First-principles data

| crystal | case | functional | remark | net Mo growth per cycle (400 °C) [atoms/nm²] |
|---|---|---|---|---|
| Mo deposition on an Mo(110) substrate by thermal ALD with sequential exposures to MoOF4 and then H2 | doses: 10 Pa for 2 s then 100 Pa for 10 s, with 5 s purges | a mean-field microkinetic model on r2SCAN+rVV10//rev-vdW-DF2 (worse than guessing on published processes) | this model missed its lab check; saturation is unsure, as dense layers rebuild the surface; self-limited growth | 0.38 |